{"compound": "pair of hydrogen atoms in a single oxygen vacancy in a-InGaZnO4 at a low density of 4.75 g/cm³", "method": "DD-PBE0", "remark": "a learned potential made the glass; not checked against measurements", "standard deviation of the minimum single-jump activation energy across sites (H hopping among metals, charge 0) [eV]": 0.27}
{"compound": "F on O's site in amorphous In-Zn oxide (In:Zn = 1:5)", "method": "HSE06 (relaxed in HSE06)", "remark": "a learned potential made the glass; not checked against measurements; a lower hop is often missed; one hop doesn't show how mobile it is; the sites that gave a value needn't be typical", "standard deviation over sites of the lowest single-hop barrier for F migration, charge +1 [eV]": 0.42}
{"compound": "an O vacancy holding one H in amorphous Al-Sn-Zn oxide (Al:Sn:Zn = 1:2:4)", "method": "HSE06 (relaxed in HSE06)", "remark": "a learned potential made the glass; not checked against measurements", "std. dev. over sites of the lowest single-hop barrier, H from metal to hydroxyl, charge +1 [eV]": 0.36, "standard deviation of the minimum single-jump activation energy across sites (H hopping among metals, charge +1) [eV]": 0.67}
{"compound": "V_O in amorphous In-Hf-Zn-O (In:Hf:Zn = 3:1:2 at. ratio)", "method": "DD-PBE0", "remark": "a learned potential made the glass; not checked against measurements", "σ_sites of the minimum single-hop vacancy hopping barrier, q = +2 [eV]": 0.29}